Ga4La (space group #139); r2SCAN meta-GGA; 5d orbital population per La atom (occupied states) 2.0; E_F-referenced center of mass of the occupied La 5d partial DOS -3.03 eV; 4f orbital population per La atom (occupied states) 0.2; E_F-referenced center of mass of the occupied La 4f partial DOS -1.48 eV; 4s orbital population per Ga atom (occupied states) 1.0; E_F-referenced center of mass of the occupied Ga 4s partial DOS -7.00 eV
ordered Mg3Ga0.5Al0.5 (space group #38); r2SCAN meta-GGA; enthalpy of formation 0.00 eV/atom